DFT results

Calculations on tetragonal ordered Hf0.75Zr0.25O2 in P-42m with PET-MAD-S 1.6+D3(BJ) (machine-learned potential) yield a lowest q = 0 optical phonon frequency ν_opt (minus sign if imaginary) of 70.57 cm-1.
With DFT-PBE, we obtain for orthorhombic Fe3Co2Ni in Cmmm (+2% biaxial strain in the (001) plane, other dimensions held) a nearest-neighbor distance averaged over all atoms of 2.487 Å, a minimum first-shell coordination distance d_min of Fe of 2.478 Å and a maximum first-shell bond length around iron of 3.017 Å.